Calculated properties

formula  symmetry  case  method  remark  defect formation energy [eV]
As$_4$Ga$_3$In$_2$P  Cm  neutral indium vacancy, 30-atom cell, from the pure elements  SevenNet-0+D3(BJ) (machine-learned potential)  -  2.0
Sn3Si8C3  Cm  neutral Si vacancy (site 3 of 8), 42-atom cell, from the pure elements  DFT-PBEsol  -  -0.5
In$_9$Zr$_2$  P$\bar{3}$  neutral indium vacancy (11-fold site), 33-atom cell, In-rich  DFT-PBEsol  doubtful  0.5
LiRuSiTa  F$\bar{4}$3m  neutral silicon vacancy, 32-atom cell, from the pure elements  DFT-r2SCAN  -  5.1
Al$_4$Co$_2$NbRu$_3$  P4mm  neutral ruthenium vacancy (next to 8 Al, 1 Co and 5 Ru), 40-atom cell, from the pure elements  DFT-r2SCAN  doubtful  1.7
AgCsF$_3$  Cmmm  neutral cesium vacancy, 30-atom cell, from the pure elements  r2SCAN+SOC  -  5.5
Ba$_2$HfO$_6$Y  Fm$\bar{3}$m  neutral antisite yttrium on the barium sublattice, 40-atom cell, from the pure elements  vdW-DF2  doubtful: it includes the strain energy of another functional's geometry  -1.1
ordered GaTe0.5Se0.25S0.25  -  neutral vacancy on the Ga sublattice (site 6 of 8) in a sheet, 32-atom cell, from the pure elements  r2SCAN+D3(BJ)  doubtful: it includes the strain energy of another functional's geometry  2.2